{"compound": "hexagonal GdHI2", "space_group": "P63/mmc, hexagonal", "method": "r2SCAN+rVV10", "formation energy [eV/atom]": -1.4}